{"compound": "Ga2O3 with an amorphous structure", "system": "nearest metal to an H on metal at an O vacancy holding two H (charge +2)", "method": "HSE06 ΔSCF on r2SCAN geometries", "remark": "not checked against measurements; a learned potential made the glass; without the cell's charged background, about 0.2 eV higher per unit of positive charge", "core-level Ga 2p binding-energy shift (relative to its element's mean in the defect-free film, mean over 4 sites where that is Ga) [eV]": 0.34, "core-level Ga 2p binding-energy shift (relative to its element's mean in the defect-free film, lowest of 4 sites where that is Ga) [eV]": -0.02, "core-level Ga 2p binding-energy shift (relative to its element's mean in the defect-free film, highest of 4 sites where that is Ga) [eV]": 0.62}
{"compound": "InGaZnO4 with an amorphous structure", "system": "Ga atom (neighbours O at 1.88, 1.89, 1.95, 1.99 and 2.09 Å; nearest metal Zn at 3.08 Å; 2.48 Å from the defect) at interstitial H (charge +1; as a hydroxyl; nearest metals Ga at 2.4 Å, Ga at 2.5 Å, Zn at 2.7 Å, Ga at 3.0 Å and Ga at 3.1 Å)", "method": "HSE06 ΔSCF on r2SCAN geometries", "remark": "not checked against measurements; a learned potential made the glass; without the cell's charged background, about 0.2 eV higher per unit of positive charge", "core-level Ga 2p binding-energy shift (relative to its element's mean in the defect-free film) [eV]": 0.44}
{"compound": "amorphous In-Ga-Zn oxide (In:Ga:Zn = 1:2:1)", "system": "Ga atom (neighbours O at 1.81, 1.82 and 1.90 Å; H at 1.61 Å; nearest metal Zn at 2.77 Å; 1.61 Å from the defect) at an O vacancy holding one H (charge +1; as H on metal; the missing O was bonded to 1 In, 2 Ga and 1 Zn; nearest metals Ga at 1.8 Å, Ga at 2.1 Å, In at 2.2 Å, Zn at 2.4 Å and Zn at 3.6 Å)", "method": "r2SCAN ΔSCF", "remark": "not checked against measurements; a learned potential made the glass; without the cell's charged background, about 0.2 eV higher per unit of positive charge", "core-level Ga 2p binding-energy shift (relative to its element's mean in the defect-free film) [eV]": 0.04}
{"compound": "hexagonal GaN", "system": "As–H complex (As_N–H_i), charge +1, atom: Ga with 2 N at 1.85 Å, 1 H at 1.89 Å and 1 As at 2.27 Å, 1.9 Å from the defect", "method": "HSE06 ΔSCF on r2SCAN geometries", "remark": "such values missed their lab check, which had only other elements", "core-level Ga 2p binding-energy shift (relative to the perfect crystal) [eV]": 1.23}
{"compound": "amorphous oxide with a metal composition of In:Ga:Zn = 1:3:2", "system": "Ga atom (neighbours O at 1.86, 1.93, 1.96 and 2.06 Å; H at 1.76 and 2.15 Å; nearest metal Zn at 2.86 Å; 1.76 Å from the defect) at an O vacancy holding two H (charge 0; as two H on metals; the missing O was bonded to 2 In and 1 Ga; nearest metals In at 1.8 Å, Ga at 1.8 Å, In at 2.3 Å, Ga at 3.1 Å and Ga at 3.2 Å)", "method": "HSE06 ΔSCF on r2SCAN geometries", "remark": "not checked against measurements; a learned potential made the glass", "core-level Ga 2p binding-energy shift (relative to its element's mean in the defect-free film) [eV]": 0.50}
{"compound": "amorphous In-Ga-Zn oxide (In:Ga:Zn = 2:1:1)", "system": "Ga atom (with a share of the trapped electrons; neighbours O at 1.87, 1.90 and 1.98 Å; nearest metal In at 2.75 Å; 1.54 Å from the defect) at an O vacancy (charge 0; the missing O was bonded to 1 In, 1 Ga and 1 Zn; nearest metals Ga at 1.5 Å, In at 1.7 Å, Zn at 2.0 Å, Ga at 3.1 Å and Zn at 3.5 Å)", "method": "r2SCAN ΔSCF", "remark": "not checked against measurements; a learned potential made the glass", "core-level Ga 2p binding-energy shift (relative to its element's mean in the defect-free film) [eV]": 0.07}
{"compound": "cubic GaAs", "system": "As vacancy, charge -1, atom: Ga with 3 As at 2.49 to 2.70 Å and 1 Ga at 2.78 Å, 2.1 Å from the defect", "method": "PBEsol ΔSCF on r2SCAN geometries", "remark": "such values missed their lab check, which had only other elements; one k-point can split like atoms by about 0.3 eV", "core-level Ga 2p binding-energy shift (relative to the perfect crystal) [eV]": -0.48}
{"compound": "Al0.25Ga0.75N capped with SiO2 on its polar surfaces", "system": "Ga atom (bonded to 1 H at 1.53 Å and 3 N at 1.97 to 1.99 Å; 0.7 Å into the Al0.25Ga0.75N from the interface at the metal face (0001) of Al0.25Ga0.75N) in a stack", "method": "PBEsol ΔSCF on HSE06 geometries", "remark": "atoms' shifts narrowly missed their lab check; one small model of the interface", "core-level Ga 2p binding-energy shift (relative to the mean line inside the Al0.25Ga0.75N) [eV]": -0.39, "initial-state part of the Ga 2p shift (relative to the mean line inside the Al0.25Ga0.75N) [eV]": -0.46, "final-state (screening) part of the Ga 2p shift (relative to the mean line inside the Al0.25Ga0.75N) [eV]": 0.07}
{"compound": "amorphous In-Ga oxide (In:Ga = 1:2)", "system": "metal with a share of the trapped electrons at an O vacancy (charge 0)", "method": "r2SCAN ΔSCF", "remark": "not checked against measurements; a learned potential made the glass", "core-level Ga 2p binding-energy shift (relative to its element's mean in the defect-free film, mean over 9 sites where that is Ga) [eV]": -0.33, "core-level Ga 2p binding-energy shift (relative to its element's mean in the defect-free film, lowest of 9 sites where that is Ga) [eV]": -0.81, "core-level Ga 2p binding-energy shift (relative to its element's mean in the defect-free film, highest of 9 sites where that is Ga) [eV]": 0.06, "scatter (1σ) of the core-level Ga 2p binding-energy shift (over 9 sites where that is Ga) [eV]": 0.31}
{"compound": "pseudomorphic Al0.25Ga0.75N on GaN(0001)", "system": "Ga atom (bonded to 4 N at 1.89 to 2.32 Å and 1 H at 1.94 Å; bonded to the added H; 6.0 Å into the Al0.25Ga0.75N from the interface at the Ga face (0001) of GaN) at interstitial H (charge +1; 4.9 Å into the Al0.25Ga0.75N from the interface at the N face (000-1) of GaN) in a stack", "method": "r2SCAN ΔSCF on HSE06 geometries", "remark": "atoms' shifts narrowly missed their lab check; one small model of the interface; the alloy is an ordered stand-in", "core-level Ga 2p binding-energy shift (relative to the same atom without the defect) [eV]": 1.07}
{"compound": "amorphous ternary oxide containing gallium and zinc in a mole ratio of 1 to 1", "system": "Ga atom (neighbours O at 1.78, 1.84 and 1.91 Å; H at 1.67 Å; nearest metal Zn at 2.90 Å; 1.67 Å from the defect) at an O vacancy holding one H (charge -1; as H on metal; the missing O was bonded to 2 Ga and 2 Zn; nearest metals Zn at 1.9 Å, Ga at 2.1 Å, Ga at 2.1 Å, Zn at 2.2 Å and Zn at 3.2 Å)", "method": "HSE06 ΔSCF on r2SCAN geometries", "remark": "not checked against measurements; a learned potential made the glass; metals trap two of the electrons, and in HSE06 such forms are almost never as stable as charge +1; without the cell's charged background, about 0.2 eV higher per unit of positive charge", "core-level Ga 2p binding-energy shift (relative to its element's mean in the defect-free film) [eV]": 0.17}
{"compound": "amorphous ternary oxide containing indium and gallium in a mole ratio of 3 to 1", "system": "Ga atom (neighbours O at 1.81, 1.82, 1.83 and 1.93 Å; nearest metal Ga at 3.05 Å; 2.53 Å from the defect) at interstitial H (charge +1; as a hydroxyl; nearest metals Ga at 2.5 Å, In at 2.7 Å, Ga at 2.9 Å, Ga at 3.2 Å and In at 3.2 Å)", "method": "r2SCAN ΔSCF", "remark": "not checked against measurements; a learned potential made the glass; without the cell's charged background, about 0.2 eV higher per unit of positive charge", "core-level Ga 2p binding-energy shift (relative to its element's mean in the defect-free film) [eV]": 0.22}